Calculated properties

- AlN [P63mc], Be on Al's site at the threading mixed (a+c) dislocation, Burgers vector 1/3⟨11-23⟩, line along [0001], glide plane (1-100), lowest core structure found, one defect per 10.0 Å of line: r2SCAN meta-GGA shortest interatomic distance from Be in the bulk crystal (charge state -1) 1.82 Å, Löwdin charge of Be in the bulk, charge state -1 1.57 e
- zinc blende boron nitride, vacancy–Si defect pair (V_B–Si_B), charge 0, spin 1, about Cs symmetry, nucleus: B with 4 N at 1.52 to 1.58 Å, 1.52 Å from the atom with the most spin: PBEsol on HSE06 geometries ¹¹B isotropic HFCC -7.01 MHz, axial part b of the boron-11 hyperfine tensor (where A∥ = a + 2b) 1.22 MHz, C_Q(¹¹B) 0.38 MHz, ∫(ρ↑ − ρ↓) dV over the atom's Voronoi cell -0.001 electrons
- TaN (tantalum mononitride) [P-6m2], Cl bound to the Ta vacancy, Cl with 6 N and 7 Ta neighbors: r2SCAN meta-GGA Bader charge on Cl -0.51 e, volume of the Cl atom's Bader basin 15.1 Å³
- amorphous In-Zn-O with In:Zn = 2:1, H atom (neighbours In at 1.80 Å (which has 5 O), In at 1.92 Å (5 O); nearest O at 2.56 and 2.63 Å) at interstitial H (charge -1; as H on metal; nearest metals In at 1.8 Å, In at 1.9 Å, Zn at 2.9 Å, In at 3.0 Å and In at 3.2 Å): LAK on r2SCAN geometries (remark: such values missed their lab check, which had only other elements; a learned potential made the glass; usually not the lowest form at this charge) ²H C_Q 0.074 MHz, electric-field-gradient (EFG) asymmetry η 0.10
- pristine W(110) surface, reaction Cl* + SiH3* → SiH3Cl (ligand's removal by a reducing agent's fragment; following SiH3Cl → SiH3* + Cl*; the grafted Si is bonded to three W of the surface), 1.13 nm² surface cell: rev-vdW-DF2//r2SCAN+rVV10 (remark: not checked against measurements) reaction energy to the separated products 3.55 eV
- Hf(NH₃)Cl₂* → Hf(NH₃)Cl* + Cl* on Hf/N-terminated HfN(100): optB88-vdW//rev-vdW-DF2 (remark: the same calculation in rev-vdW-DF2 missed its lab check) E_a from the adsorbed reactant 0.90 eV
- Si₂N₂O (amorphous, surface groups per nm²: 1.7 NH₂, 3.4 OH, 3.4 NH), etch step (*O)2Si(OH)2 + H2O(g) → (*O)Si(OH)3 + *OH (H2O breaking the Si-O back bond; once the site has reacted with 1 H2O), reaction site: Si, initial bonds to O: 1.60, 1.63, 1.63 and 1.63 Å, bond broken: 1.60 Å, cell area: 1.18 nm²: rev-vdW-DF2//r2SCAN+rVV10 (remark: not checked against measurements; its edge-sharing tetrahedra may be unusually reactive; one patch of a glass that a learned potential made; one site of one small amorphous model; the surface is metastable, as it has a lower form) energy change on forming the product from the separated reactants -0.75 eV
- alpha-SnO [P4/nmm], In on Sn's site next to Y on Sn's site, charge 0, atom: Y with 4 O at 2.21 to 2.22 Å, part of the defect: r2SCAN ΔSCF (remark: such values missed their lab check, which had only other elements; less sure, as charge may have moved towards the hole) Y 3d core-level binding energy shift relative to substitutional Y on the Sn site in charge state +1 -0.30 eV, final-state relaxation contribution to the Y 3d BE shift (reference: Y on the Sn sublattice at charge +1) -0.04 eV
- the aqueous cleavage of the Si-O bond of SiH(CH3)2-OSiH3 (a cluster model of a silylated oxide or low-k film) by HF with H3O⁺, 3 further explicit waters, etchant at 1 mol/L, its parts already together, direct path with no adduct: LC-ωPBE-D3(BJ)/SMD//B3LYP-D4 (remark: this method missed its lab check; the change with temperature is unreliable) log10 of the Eyring rate constant per bond (s⁻¹) at 80 °C and 1 M preassociated etchant 0.9
- amorphous In-Ga-Zn oxide (In:Ga:Zn = 5:1:6), Zn atom (neighbours O at 2.00, 2.01, 2.09 and 2.21 Å; H at 1.71 Å; nearest metal Zn at 2.85 Å; 1.71 Å from the defect) at interstitial H (charge -1; as H on metal; nearest metals Zn at 1.7 Å, In at 1.9 Å, Zn at 2.2 Å, Zn at 3.3 Å and Zn at 3.3 Å): r2SCAN meta-GGA (remark: such values missed their lab check; a learned potential made the glass; usually not the lowest form at this charge) QCC C_Q for Zn-67 17.8 MHz, electric-field-gradient (EFG) asymmetry η 0.69
- clean copper (110) surface, ordered monolayer of the thiol C8H18S (R-SH → RS* + ½ H2, R = octyl), grafting density 3.72 molecules/nm², 1 per simulation cell: optB88-vdW on rev-vdW-DF2 geometries (remark: not checked against measurements; noisy by about 0.05 eV) work function of the surface without the monolayer 4.75 eV
- Ge(100)(2×1) with 0.5 ML OH and 0.5 ML H paired on each dimer, with OH confined to one side of the row, C atom (in C4H10AlO; bonded to 3 H and Al) of the adsorbed product of the step O-H* + AlMe2(OiPr) → O-AlMe(OiPr)* + CH4, adsorbed at a surface density of 0.78 × 10¹⁴ per cm²: r2SCAN on r2SCAN+rVV10 geometries (remark: the product may have lower forms) ground-state Bader charge of C -0.76 e, C Bader charge (core-hole state, incl. hole charge) -1.36 e, number of electrons gained by the adsorbate on core-hole formation from Bader analysis, which overestimates the charge transfer 0.11